DFT-r2SCAN run on (010)-oriented FePdSb₄ surface (P2₁/c), 12.7-Å-thick slab (remark: doubtful: the cells may differ in a second way, such as a distortion that only some of them made, so their differences needn't come from the stated change) finished: γ_surf = 0.62 J m-2
HISS run on Sc2NiIn2Sn4 (Cmmm), (100) surface, 4.2 Å film (remark: doubtful: it includes the strain energy of another functional's geometry) finished: γ_surf = 0.94 J m-2
optB86b-vdW run on Zr2Ta3C5 (I4/mmm), (001) surface, 11.3 Å film (remark: doubtful: it includes the strain energy of another functional's geometry) finished: γ_surf = 1.93 J m-2
r2SCAN+rVV10 run on TaPtSe₃Te (Cm) finished: density of states within about 0.4 eV of the Fermi energy = 0.461 states/eV per atom
DFT-r2SCAN run on BaSrIrGa (R3m) finished: unit-cell parameter a = 4.359 angstrom, c = 25.58 angstrom, density ρ = 5.763 g/cm³, average nearest-neighbour interatomic distance = 2.897 angstrom, shortest interatomic distance = 2.517 angstrom
DFT-HSE06 run on Ba5Sb4 (Cmce), (001) surface, 18.0 Å film finished: γ_surf = 0.38 J m-2
rVV10 run on TaWS₄ (Pmmn) finished: K0 = 57 GPa
DFT-PBEsol run on Cs₂K₂CdAs₂ (R-3m) finished: elastic-constant Debye temperature TD = 125.5 K
MACE-MPA-0 (machine-learned potential) run on VNbCSn (P-6m2), Vac_Nb⁰, 32-atom simulation cell, with respect to the elemental phases finished: E_form = 3.18 eV
PET-OMat-S (machine-learned potential) run on CoCuInSb (Pmn21) finished: volume = 17.1 A^3/atom
MACE-MPA-0 (machine-learned potential) run on Nb₂W₂Mo₃C₇ (P3m1) finished: K0 = 385 GPa
DD-RSH-CAM run on α-strontium metasilicate (C2/c), Ga_Si (site 2 of 2), site fraction 1/6 finished: calculated maximum gap around the Fermi energy = 4.315 eV, calculated HOMO-LUMO energy gap ΔEHL = 3.747 eV, net magnetic moment of the simulation cell (spin only) = 1 Bohr magnetons, maximum site-projected spin moment = 0.792 Bohr magnetons
DFT-HSE06 run on Ba2Au2Sn (Immm), (010) surface, 6.4 Å film (remark: doubtful: it includes the strain energy of another functional's geometry) finished: γ_surf = 0.33 J m-2
PET-OMat-S (machine-learned potential) run on kesterite CZTSe (I-4), Ru_Sn, site fraction 1/4 finished: substitution energy E_sub = 1.81 eV
HISS run on Sn₃GeSi₂ (I-4m2) (remark: doubtful: the k-mesh, or the interpolation on it, may be too coarse) finished: calculated maximum gap around the Fermi energy = 1.197 eV, calculated HOMO-LUMO energy gap ΔEHL = 1.197 eV
PBEsol+DMFT run on MnNiCl6 (P-31m) finished: largest local d moment surviving at long times in the paramagnet = 3.166 Bohr magnetons, largest instantaneous d-shell magnetic moment = 3.361 Bohr magnetons
DFT-PBEsol run on (11-20)-oriented Mo₂CrRuN₄ surface (P3m1), 7.0-Å-thick slab finished: density of states within about 0.2 eV of the Fermi energy = 0.651 states/eV per atom
SOGGA run on chalcopyrite silver aluminium telluride, Bi_Ag, site fraction 1/8 finished: substitution energy E_sub = 1.61 eV
DFT-HSE06 run on (110)-oriented ScPtPdIn surface (F-43m), 4.6-Å-thick slab finished: electron work function = 3.83 eV
DFT (LDA) run on ScBiSb₂Se₆ (Cm), 2D sheet, layer count 1 (remark: doubtful: it includes the strain energy of another functional's geometry) finished: ΔHf = -0.58 eV per atom
DFT-HSE06 run on MnPt₃Ni₈ (P2/m), V_Ni⁰ (site 5 of 5), 24-atom simulation cell finished: density of states within about 0.4 eV of the Fermi energy = 0.301 states/eV per atom, spin polarisation of the electronic states near the Fermi level = -26.47 %, net magnetic moment of the simulation cell (spin only) = 24.11 Bohr magnetons, maximum site-projected spin moment = 4.186 Bohr magnetons
DFT-r2SCAN run on PtAuAl₂ (P2₁/c) (remark: doubtful: the k-mesh, or the interpolation on it, may be too coarse) finished: unit-cell parameter a = 6.963 angstrom, lattice constant b = 6.391 angstrom, c = 5.889 angstrom
DFT-r2SCAN run on YTi₂S₄I (P4/mmm) finished: volume = 25.8 A^3/atom
LAK run on Sn₃PtS₈ (R-3m) finished: directionally averaged hole effective mass (harmonic mean) = 1.042 m_0